[LDA] HfO2 in the polar orthorhombic Pca2_1 structure with Al replacing 6.25% and Si replacing 3.12% of the cations, charge-balanced by vacancies on 1.56% of the O sites, stress-free, Hf29Al2SiO63 SQS supercell, one configuration (remark: not checked against measurements): lattice parameter a = 5.169 Å, unit-cell parameter b = 4.935 Å, unit-cell edge c = 4.978 Å
[HSE06 on r2SCAN+rVV10 geometries] 2H-phase MoSe2 (P63/mmc) with 6.25% substitution of As for Se (dopant density 2.0×10²¹ cm⁻³), layered bulk crystal, periodic neutral dopants, pristine r2SCAN+rVV10 cell, no SOC (remark: this method missed its lab check): calculated host band gap change from the same number of free holes alone (jellium countercharge, no dopant atoms) = -0.051 eV
[HSE06 (partly with r2SCAN force constants) + T-matrix and Boltzmann transport] monoclinic HfO2 (P21/c), interstitial H, charge +1, no free-carrier scattering, 1e20 defects/cm³, averaged over directions (remark: the same calculation in r2SCAN missed its lab check on dopants that give free carriers; the defect's scattering is probably a little low; the host's anharmonic force constants fit less well than usual): lattice thermal conductivity κL at 200 K = 20.0 W/(m K), lattice thermal conductivity κL at 400 K = 9.21 W/(m K), lattice thermal conductivity κL at 600 K = 6.20 W/(m K)
[r2SCAN+rVV10] clean Si(001)-2×1, with its top two layers of Ge, neutral In atom on Si's site, 2.36 nm² cell (remark: includes a rearrangement of the surface): mean length of the In atom's bonds to the host (in the third atomic layer (under a dimer row)) = 2.78 Å, mean length of the In atom's bonds to the host (in the fourth atomic layer (under a dimer row)) = 2.62 Å
[optB86b-vdW] monolayer Bi2Se3 on monolayer InSe in antiparallel AbbA AcBaC stacking, stacking order: bottom → top, anions: uppercase, in-plane lattices: strained to match (remark: not checked against measurements; sensitive to the choice of valence shells): energy relative to AbbA BaCbA stacking = 91.46 meV per unit cell, vdW gap d_vdW (atomic plane to atomic plane) = 3.659 Å
[CCSD(T)//ωB97X-D3(BJ)] dissociation of an isolated IrF3 molecule into IrF2 and F⁻ upon capture of a free electron (remark: not checked against measurements): Eth (thermochemical, 0 K) = -0.27 eV
[RPBE on rescaled r2SCAN geometries] cubic AlRu (#221), freestanding [111]-oriented nanowire, 1.33 nm in diameter,, 54 atoms per unit cell, composition Al27Ru27 (remark: not checked against measurements): E − E_bulk per atom at 0 K = 0.572 eV/atom, excess energy normalized by the nominal surface area at 0 K = 2.24 J/m2
[r²SCAN] amorphous In-Ga oxide (In:Ga = 2:1), O atom (bonded to 2 In and 2 Ga; 3.63 Å from the defect) at an O vacancy holding two H (charge +2; as one H on metal and a hydroxyl; the missing O was bonded to 3 In and 1 Ga; nearest metals In at 2.1 Å, Ga at 2.1 Å, In at 2.4 Å, In at 2.6 Å and In at 3.3 Å) (remark: such values missed their lab check; a learned potential made the glass): ¹⁷O NMR quadrupolar coupling parameter C_Q = 2.72 MHz, electric field gradient asymmetry parameter = 0.10
[r²SCAN] amorphous multicomponent oxide with In, Ga and Zn cations in a mole ratio of 4:1:1, O atom (bonded to 2 In and 1 Ga; 2.93 Å from the defect) at an O vacancy (charge 0; the missing O was bonded to 3 In and 1 Ga; nearest metals Ga at 1.5 Å, In at 1.8 Å, In at 2.3 Å, In at 2.8 Å and In at 3.8 Å) (remark: such values missed their lab check; a learned potential made the glass): ¹⁷O NMR quadrupolar coupling parameter C_Q = 5.32 MHz, electric field gradient asymmetry parameter = 0.55
[HSE06-D3(BJ)//r2SCAN+rVV10] bare anatase TiO2(101), etch step *TiCl3 + HCl(g) → *TiCl3-Cl + H (on 1 O) (HCl splitting its H-Cl bond; once the site has reacted with 3 HCl), surface unit cell of 1.16 nm² (remark: not checked against measurements): ΔE_ads before reaction (negative if bound) = -0.76 eV
[HSE06] Al_Ga with added H near the a-HfO2/a-InGaZnO4 interface, 6.4 Å into the a-InGaZnO4 from interface 1 (remark: one site in one model; not checked against measurements): binding energy of H relative to a free H atom (positive if bound), Fermi level at the VBM of amorphous InGaZnO4 = 5.40 eV, dissociation energy for release of a free H atom, EF at midgap of a-InGaZnO4 = 4.09 eV, binding energy Eb referenced to an isolated H atom, positive for a bound state, for the Fermi level at the conduction band minimum of amorphous InGaZnO4 = 2.78 eV
[ωB97M-V/SMD//B3LYP-D4] first transition state in the aqueous oxidation of the Si-Si bond of Si(SiH3)2(OH)-SiH3 (a cluster model of silicon) by HO2⁻, 1 further explicit water, etchant at 1 mol/L, multistep oxidation; at this point: Si-O forms: Si-Si WBO (bond to leaving group) = 0.94, charge of the central Si in Knizia's intrinsic atomic orbital scheme = 0.59 e, IAO charge on the leaving Si = 0.35 e, Wiberg bond order of the Si–O bond being formed = 0.12
[HSE06 (relaxed in HSE06)] interstitially incorporated O2 molecule in amorphous indium-zinc oxide (In:Zn molar ratio of 1:2), at a site beside a void where it rests at charge 0 as a triplet O2 molecule, with O bonded to Zn at 2.17 Å, Zn at 2.43 Å, and O bonded to no metal, Fermi level at the conduction band minimum, against O2 gas (remark: a learned potential made the glass; not checked against measurements, and a related check on crystals missed; without dispersion; one site in one model): formation energy in charge state 0 = 1.25 eV, formation energy in charge state -1 = 0.29 eV, formation energy in charge state -2 = 0.20 eV
[harmonic transition-state theory on rev-vdW-DF2] decomposition of surface-bound HCN to surface-bound CH and N on Ru(0001) with 7.9 coadsorbed F atoms per nm², 1.02 nm² surface supercell (remark: this method missed its lab check on clean surfaces' barriers; the layer rearranges into a higher form than its reference, and a lower one may exist; the barrier may be too low, as DFT didn't follow the whole path; any barrier to entering the layer is left out): log10 of the reactive sticking coefficient at 300 °C, neglecting site blocking by the layer = -0.8
[PBEsol] Ge(100)-(2×1), with one Cl on each dimer atom, band of the Ge-Cl stretch of Cl bonded to Ge (mixed with the motion of the slab's own bonds; 8 modes per cell), 1.3 nm² cell: mean bond distance of the stretching bonds = 2.153 Å
[HSE06 on r2SCAN geometries] InP (F-43m), slip by 1/6[11-2] on (111), in the glide set, with 2×10²⁰ free holes per cm³ (remark: not checked against measurements): γus (normal relaxation only) = 1055 mJ/m², generalized stacking fault energy (GSFE) at the end of the slip path, relaxed only normal to the fault plane = 16.4 mJ/m²
[r2SCAN-D4/SMD//B3LYP-D4] Si(OH)3-NHSi(OH)3 + H3O⁺ acid hydrolysis reaction in water (Si–N cleavage, silicon nitride cluster model), explicit solvation by 3 further H2O, 1 mol dm⁻³ etchant, by an associative mechanism (remark: this method missed its lab check; ωB97M-V's Si-N barriers are far below those from measured etch rates): ΔG‡(25 °C, largest rise from reactants or any earlier minimum) = 37.2 kJ mol⁻¹, common logarithm of the transition-state theory (TST) rate per bond per second in 1 molar etchant at 25 °C = 6.3
[rev-vdW-DF2//r2SCAN+rVV10] initially clean NiAl(110) after adsorption of 13.0 Br atoms per nm², removal of one surface atom as Ni(g), surface unit cell of 0.92 nm² (remark: not checked against measurements; a rebuilt layer, which a real surface needn't reach; an upper bound): removal energy at the easiest site found, with any ligands taken from the surface = 5.30 eV
[RPBE//r2SCAN+rVV10] NH2/NH-terminated β-Si3N4(0001) (6.0 NH2/nm², 6.0 NH/nm²), etch step (*N)2(*NH)SiBr + H2O(g) → (*N)2SiBr(OH)···*NH2 (H2O adding across the Si-N back bond (to *NH)), 1.50 nm² supercell (remark: not checked against measurements): ΔE_ads prior to reaction (< 0 when bound) = -0.05 eV
[scalar-relativistic Hartree-Fock] isolated neutral Mg–Ge diatomic system, lowest-lying state found, unrestricted orbitals (remark: unlike r2SCAN's): excess of α over β electrons at an interatomic distance of 0.8 Å = 2
[HSE06] magnesium- and zirconium-codoped wurtzite GaN, with 12.5% and 12.5% of cation sites occupied, respectively, zero external stress, random alloy modelled by one Ga36Mg6Zr6N48 SQS, no domain walls (remark: not checked against measurements): stiffness matrix element C11 = 304 GPa, stiffness matrix element C12 = 133 GPa, stiffness matrix element C13 = 109 GPa, stiffness matrix element C33 = 266 GPa, stiffness matrix element C44 = 85 GPa
[HSE06-D3(BJ)//r2SCAN+rVV10 with a CCSD(T) cluster correction] amorphous SiO2 with a surface OH density of 4.1 nm⁻², etch step (*O)3SiF + PF3(g) → (*O)2SiF2 + *OPF2 (PF3 breaking the Si-O back bond), Si site, starting coordination 1 F (1.58 Å) + 3 O (1.60, 1.61, 1.63 Å), rupture of the 1.63 Å bond, lateral cell area 1.45 nm² (remark: r2SCAN+rVV10 missed its lab check on barriers; one patch of a glass that a learned potential made; one site of one small amorphous model; the reference surface relaxed to a lower form; the surface is metastable, as it has a lower form): activation barrier relative to the adsorbed reactants = 2.31 eV, saddle-point energy relative to the separated-reactant asymptote = 1.88 eV, backward activation energy Ea,b = 3.18 eV, overall Ea (max. rise from any state to a later state) = 2.31 eV
[scalar-relativistic Hartree-Fock] isolated neutral Co–Zn diatomic system, lowest electronic state found, head-on collision, vs. center-of-mass energy (remark: not checked against measurements): r_min(E = 3000 eV) = 0.3806 Å
[r2SCAN+rVV10 with PBEsol's Born charges and ε∞] rutile TiO2 supercell (8 formula units) with 2 Ge substituting for Ti, one quasirandom supercell at zero stress, space group Cm, ideal rutile setting a ≤ b, single-domain response at constant strain and 0 K (remark: this method missed its lab check; functionals disagree on whether it's polar; undoped rutile TiO2 comes out much too soft): large-signal εr (E ∥ b, ±1 MV/cm) = 154, change in b-axis polarization from 0 to 1 MV/cm, for the stiffer sign of the field = 13.19 μC cm⁻², charged energy density for a b-axis field of 1 MV/cm with the dielectrically stiffer polarity = 5.30 J/cm³, b-axis polarization induced by a 1 MV/cm field of the softer polarity = 13.93 μC cm⁻², stored energy density U under an electric field of 1 MV/cm in the more polarizable sense along b = 5.37 J/cm³